compound & space group & case & theory & result & expt. \\
\hline
GaInAsSb & #25 & ε_[010] = +1%, uniaxial & PBE & lowest optical phonon at the zone centre (negative if imaginary) 50.06 cm⁻¹ & - \\
Sc₃BSn & #221 & ε_[111] = -1%, uniaxial & PBEsol & lowest optical phonon at the zone centre (negative if imaginary) 127.0 cm⁻¹ & - \\
PbSi₃C₂Ge₂ & #8 & - & PET-MAD-S 1.6 (machine-learned potential) & lowest optical phonon at the zone centre (negative if imaginary) 35.75 cm⁻¹ & - \\
InGaAs₂ & #156 & - & PBEsol+D3(BJ) & lowest optical phonon at the zone centre (negative if imaginary) 41.50 cm⁻¹ & - \\
C & - & 2D sheet, uniaxial Δa/a_0 = +3% at fixed transverse dimensions, with a the shortest lattice vector & LCBOP (force field) & lowest optical phonon at the zone centre (negative if imaginary) 828.6 cm⁻¹ & - \\
zinc-blende HgSe & - & under biaxial strain of -1.2% in the (001) plane & r2SCAN & lowest optical phonon at the zone centre (negative if imaginary) 115.4 cm⁻¹ & - \\
Sn₂GeSe₆ & - & 2D sheet & PBE & lowest optical phonon at the zone centre (negative if imaginary) 56.14 cm⁻¹ & - \\
InScN₂ & #8 & - & r2SCAN & lowest optical phonon at the zone centre (negative if imaginary) 89.36 cm⁻¹; mean electronic relative permittivity 6.222; long-wavelength refractive index (mean over directions) 2.494 & - \\
Ga₅AlN₄P₂ & #156 & - & PET-MAD-S 1.6 (machine-learned potential) & lowest optical phonon at the zone centre (negative if imaginary) 56.82 cm⁻¹ & - \\
Cu3Au-type MnNi₃ & - & - & PBEsol & lowest optical phonon at the zone centre (negative if imaginary) 221.3 cm⁻¹ & - \\
Li₂MgSn & #225 & - & PBE & lowest optical phonon at the zone centre (negative if imaginary) 136.0 cm⁻¹ & - \\
MgCdZnO3 & P3m1 & +1% biaxial strain in the (0001) plane & PBEsol & lowest optical phonon at the zone centre (negative if imaginary) 33.11 cm⁻¹ & - \\
ScSbSe₂Te & - & 2D sheet, both in-plane lattice constants changed by +2% & PBE & lowest optical phonon at the zone centre (negative if imaginary) 48.69 cm⁻¹ & - \\
LuNaSSe & #109 & - & r2SCAN+D3(BJ)-ATM & lowest optical phonon at the zone centre (negative if imaginary) 62.50 cm⁻¹; mean electronic relative permittivity 5.611; long-wavelength refractive index (mean over directions) 2.369 & - \\
CuSe & P42/mmc & - & PBEsol & lowest optical phonon at the zone centre (negative if imaginary) 111.0 cm⁻¹ & - \\
Mg₃GaP & #221 & - & PBEsol & lowest optical phonon at the zone centre (negative if imaginary) -90.47 cm⁻¹ & - \\
WTa₃N₄ & #164 & - & PET-OMAD-S (machine-learned potential) & lowest optical phonon at the zone centre (negative if imaginary) 91.81 cm⁻¹ & - \\
InAlO₃ & #161 & - & PBE & lowest optical phonon at the zone centre (negative if imaginary) 141.0 cm⁻¹ & - \\
zinc-blende SiGe & #216 & under biaxial strain of +3.6% in the (110) plane & PET-MAD-S 1.6 (machine-learned potential) & lowest optical phonon at the zone centre (negative if imaginary) 377.8 cm⁻¹ & - \\
In2GaNAs2 & Imm2 & - & PET-OMat-S (machine-learned potential) & lowest optical phonon at the zone centre (negative if imaginary) 46.26 cm⁻¹ & - \\
Fe₂AuGa & #225 & - & SevenNet-l3i5 (machine-learned potential) & lowest optical phonon at the zone centre (negative if imaginary) 109.0 cm⁻¹ & - \\
beta-Sn₃N₄ & - & - & PET-OMat-S (machine-learned potential) & lowest optical phonon at the zone centre (negative if imaginary) -149.0 cm⁻¹ & - \\
EuCaTi2O6 & P4/mmm & - & MACE-MPA-0 (machine-learned potential) & lowest optical phonon at the zone centre (negative if imaginary) -101.0 cm⁻¹ & - \\
cristobalite-type BAsO4 & I-4 & +0.75% biaxial strain in the (110) plane & PBEsol & lowest optical phonon at the zone centre (negative if imaginary) 197.7 cm⁻¹; mean electronic relative permittivity 3.082; long-wavelength refractive index (mean over directions) 1.755 & unstrained BAsO4 (tetragonal, I-4): refractive index 1.68 (at 589 nm) \\